Crystal	Method	Remark	Breaking Rh-C bond distance at the TS [Å]	Imaginary frequency of the transition state (magnitude, rigid slab) [cm-1]	Q_ads^TS (Bader, net) [e]	ΔE_ZPE‡ for the forward reaction [eV]
the reaction Rh(C2H5)F5* → RhF5* + C2H5* on Rh(111)	rev-vdW-DF2	a much lower path may exist	2.50	73	-1.25	-0.10